Q: What does r2SCAN meta-GGA give for a ruthenium dopant on an iridium site (Ru_Ir) (site 2 of 2) in tetragonal Zr4MoIr3 (space group I4/mmm) (1 in 12)?
A: The substitution energy E_sub is 0.44 eV.

Task: estimate the MACE-MPA-0 (machine-learned potential) result for Zn2Ta3NbN8 (space group R-3m) (remark: doubtful: the cell and its end members may not have kept one structure).
Answer: mixing enthalpy with respect to Fd-3m ZnTa2N4 and Fd-3m ZnNb2N4 0.384 meV per atom

Q: What does HSEsol+SOC give for the (11-20) facet of rhombohedral RbLi2InCl6 (space group R-3) (6.4 Å film)?
A: The electron affinity χ is 3.40 eV.

Q: What does rMS-RPBEl give for a phosphorus dopant on a nitrogen site (P_N) in rhombohedral AgNCO (space group R-3) (1 in 6) (remark: doubtful)?
A: The theoretical largest Eg near the Fermi energy is 1.585 eV.

Q: What does DFT-LDA give for a neutral vacancy on the indium sublattice (V_In) (next to 1 N and 3 P) in monoclinic In4Al2N3P3 (space group Cm) (36-atom cell)?
A: The average DOS within approximately ±0.4 eV of the Fermi level is 0.133 states/eV per atom.

Q: What does r2SCAN meta-GGA give for the (110) facet of tetragonal Sc5Co4Ga (space group P4/mmm) (8.8 Å film)?
A: The average DOS within approximately ±0.2 eV of the Fermi level is 0.569 states/eV per atom and the highest spin moment of any atom is 1.470 μ_B.

Q: What does HSE06 hybrid DFT give for monoclinic Ir4In3Sn3 (space group P2/m)?
A: The average DOS within approximately ±0.4 eV of the Fermi level is 0.279 states/eV per atom.

Q: What does DFT (PBEsol) give for a nitrogen dopant on an oxygen site (N_O) (site 3 of 4) in mullite-type Bi2Fe4O9 (1 in 18) (remark: not the ground state; doubtful: the cells may be in different spin or electronic states, so their differences needn't come from the stated change)?
A: The substitution energy E_sub is 1.97 eV.